{"formula": "lithium silver indium sulfide (LiAgIn2S4)", "sg": "I-4", "xc": "TASK", "directionally averaged hole effective mass (harmonic mean) [m₀]": 0.701}
{"formula": "K2SeSO5", "sg": "P1", "xc": "GGA-PBEsol", "remark": "doubtful", "directionally averaged hole effective mass (harmonic mean) [m₀]": 7.663}
{"formula": "lanthanum copper oxide (LaCuO3)", "sg": "Ama2", "xc": "r²SCAN", "directionally averaged hole effective mass (harmonic mean) [m₀]": 6.121}
{"formula": "calcium zinc arsenide (CaZn2As2)", "sg": "P-3m1", "xc": "GGA-PBEsol", "directionally averaged hole effective mass (harmonic mean) [m₀]": 0.144}
{"formula": "La3Tl3S3Te2Se", "sg": "Cm", "xc": "GGA-PBEsol", "directionally averaged hole effective mass (harmonic mean) [m₀]": 0.409, "VRH shear modulus G [GPa]": 17.42, "VRH-averaged elastic modulus E [GPa]": 44.92, "highest Gamma-point phonon wavenumber of the calculated cell [cm⁻¹]": 223.3, "ΔH_mix relative to LaTlSSe (R3m) and LaTlSTe (R3m) [meV per atom]": 2.525, "Poisson's ratio (Hill)": 0.289}
{"formula": "In2SnTe3S2", "sg": "P1", "xc": "HSE", "directionally averaged hole effective mass (harmonic mean) [m₀]": 1.054}
{"formula": "Cd2Pb2SSe3", "sg": "P3m1", "xc": "DFT-LDA", "directionally averaged hole effective mass (harmonic mean) [m₀]": 0.602}
{"formula": "sodium barium antimonide (Na4BaSb2)", "sg": "R-3m", "xc": "AM05", "directionally averaged hole effective mass (harmonic mean) [m₀]": 0.475}